Calculated properties

Compound  Symmetry  Case  Theory  Remark  Result
Mo2OsTe4 (molybdenum osmium telluride)  #2  -  PET-OMat-S (machine-learned potential)  -  mean atomic volume 26.0 Å³ per atom
Ta3Re4Si (tantalum rhenium silicide)  #47  -  DFT (r2SCAN)  -  density 17.61 g cm⁻³; average distance from each atom to its closest neighbor 2.681 Å; unit-cell edge length a 3.171 Å; unit cell dimension b 4.430 Å; cell length c 8.831 Å; average nearest-neighbor distance at the 8-coordinate Ta site 2.730 Å
KTiTe2 (potassium titanium telluride)  #160  on the lattice of KZrTe2  DFT-PBEsol  -  C12 13.08 GPa; C13 16.29 GPa; C33 56.33 GPa; C44 15.99 GPa; maximum spin magnetic moment on a single atom 0.896 Bohr magnetons; Hill-averaged Poisson ratio 0.240
Co-Ni-Al compound Co4NiAl3  #99  +1.12% shear strain between [001] and [100]  TM  -  net magnetization 0.63 μB/atom
diindium selenide (In2Se)  #194  -  DFT-PBEsol  -  electronic density of states near the Fermi level (within about 0.2 eV) 0.335 states/eV per atom; energy per atom referenced to the Pnnm structure -41.70 meV/atom
Ta-Nb-Co-Al compound TaNbCo3Al3  #99  +2% biaxial strain in the (001) plane  DFT (LDA)  -  electronic density of states near the Fermi level (within about 0.2 eV) 0.824 states/eV per atom
Rh4NiSi2 (rhodium nickel silicide)  #166  -  MACE-MPA-0 (machine-learned potential)  without LO-TO splitting  highest phonon wavenumber at q = 0 (without LO–TO splitting) 306 cm^-1
Al-W compound Al2W3  #166  -  PET-OMAD-S (machine-learned potential)  -  mean atomic volume 15.2 Å³ per atom
ditantalum boride (Ta2B)  #140  +1.5% uniaxial strain along [100]  PET-OMat-S (machine-learned potential)  -  E_strained − E_unstrained 4.025 meV/atom; longitudinal stress in uniaxial tension (+) or compression (−) 6.180 GPa
MnRuP (manganese ruthenium phosphide)  #189  -  DFT-PBEsol  not the ground state  net magnetization 1.20 μB/atom
HfSn2S4Se2  P-3m1  -  TM  doubtful: it includes the strain energy of another functional's geometry  heat of formation -0.89 eV per atom
HfZr2S3Se3  #8  -0.8% biaxial strain in the (001) plane  rev-vdW-DF2  -  harmonic average of the effective mass of holes over crystal directions 0.280 m_0; E_strained − E_unstrained 1.507 meV/atom; average in-plane normal stress (+ tensile, − compressive) -1.203 GPa
Ag4InSn2Sb (silver indium tin antimonide)  #25  -  hybrid DFT (HSE06)  -  mean atomic volume 22.2 Å³ per atom
RuZrNbN2 (ruthenium zirconium niobium nitride)  #160  -2% uniaxial strain along [0001]  optB86b-vdW  -  electronic density of states near the Fermi level (within about 0.2 eV) 0.604 states/eV per atom
In2Ga3As2Sb3  R3m  +0.8% biaxial strain in the (0001) plane  DFT (r2SCAN)  -  E_strained − E_unstrained 1.255 meV/atom; average in-plane normal stress (+ tensile, − compressive) 0.915 GPa
ordered Mg0.5Cd0.25Zn0.25O  #6  -0.8% uniaxial strain along [100]  PBEsol+D3  -  mean atomic volume 12.8 Å³ per atom